Calculated properties

Formula	Symmetry	System	Functional	Remark	Result
trigonal platinum ditelluride	P-3m1	r2SCAN structure	HSE06 hybrid DFT	without dispersion, so weakly bound layers or chains may lie too far apart	ballistic-limit conductance per cross-sectional area, current crossing the (0001) plane 0.295 ×10¹⁵ S/m²; ballistic-limit conductance per cross-sectional area, current crossing the (10-10) plane 0.268 ×10¹⁵ S/m²; ballistic-limit conductance per cross-sectional area, current crossing the (11-20) plane 0.270 ×10¹⁵ S/m²; ballistic-limit conductance per cross-sectional area, current crossing the (10-11) plane 0.273 ×10¹⁵ S/m²
orthorhombic Sc4NCl6	Pbam	r2SCAN structure, axes c < a < b	r2SCAN meta-GGA	-	ballistic-limit conductance per cross-sectional area, current crossing the (001) plane 0.302 ×10¹⁵ S/m²; ballistic-limit conductance per cross-sectional area, current crossing the (100) plane 0.0407 ×10¹⁵ S/m²; ballistic-limit conductance per cross-sectional area, current crossing the (010) plane 0.0406 ×10¹⁵ S/m²; ballistic-limit conductance per cross-sectional area, current crossing the (110) plane 0.0397 ×10¹⁵ S/m²; ballistic-limit conductance per cross-sectional area, current crossing the (101) plane 0.290 ×10¹⁵ S/m²; ballistic-limit conductance per cross-sectional area, current crossing the (011) plane 0.290 ×10¹⁵ S/m²